DFT results

Crystal & System & Method & Remark & Result \\
\hline
free-standing rutile (P42/mnm) GeO2(101) slab with 6 cation layers & 2×1 supercell, 2 HF adsorbed on each surface per 46 Å² cell & r²SCAN+rVV10 & not checked against measurements; sensitive to the arrangement of H; the k-mesh can miss a band edge & electron affinity from the bulk CBM, averaged over both surfaces 5.68 eV \\
free-standing rutile (P42/mnm) TiO2(110) slab with 6 cation layers & 1 La_Ti and 1 H_i in a bare 2×1 cell of 38 Å², dopants in the first cation layer & one-shot HSE06 on r²SCAN+rVV10 orbitals and geometries & not checked against measurements; one-shot gaps come out too wide in this compound; the k-mesh can miss a band edge & electron affinity (E_vac − E_C), near-dopant face 1.70 eV; electron affinity (E_vac − E_C), far face 4.40 eV; calculated E_gap (counting any surface states) 3.9 eV \\
a free-standing (101) film of 4 cation layers cut from polar orthorhombic (Pca21) Hf0.5Zr0.5O2 & polar axis c, Hf and Zr in alternate planes, with 1 × (OH⁻ added on the positive face and H⁺ added on the negative face) per 37 Å² cell & HSE06 on r²SCAN+rVV10 geometries & not checked against measurements; sensitive to the arrangement of H; the k-mesh can miss a band edge & electron affinity from the bulk CBM at the positive polar surface 1.46 eV; electron affinity of the P− face measured from the bulk E_C 1.60 eV \\
substrate-free HfO2 film with a thickness of 8 cation layers, cut parallel to the (011) plane of the polar Pca21 crystal & [001] polar axis, nitrogen replacing surface oxygen, 1 × (2 N for 3 O) per face per 37 Å² & r²SCAN+rVV10 & not checked against measurements; the k-mesh can miss a band edge & electron affinity from the bulk CBM at the positive polar surface 1.49 eV; electron affinity of the P− face measured from the bulk E_C 2.18 eV \\
free-standing rutile (P42/mnm) TiO2(001) slab with 10 cation layers & 2×2 in-plane cell, 3 excess O bonded as peroxide on each of the two surfaces per 84 Å² & one-shot HSE06 on r²SCAN+rVV10 orbitals and geometries & not checked against measurements; one-shot gaps come out too wide in this compound; the k-mesh can miss a band edge & electron affinity averaged over both surfaces 3.83 eV; calculated E_gap (counting any surface states) 3.8 eV \\
slab model of the orthorhombic Pbcn ZrO2 (010) surface (free-standing, 6 cation layers) & indexed with a = 5.0 Å, b = 5.6 Å, c = 5.2 Å, coverage of 1 H2O per 26 Å² on each surface & one-shot HSE06 on r²SCAN+rVV10 orbitals and geometries & not checked against measurements; the Pbcn crystal isn't quite a minimum; it may have no barrier to the lower form; sensitive to the arrangement of H; only metastable; the k-mesh can miss a band edge & electron affinity from the bulk CBM, averaged over both surfaces 1.94 eV \\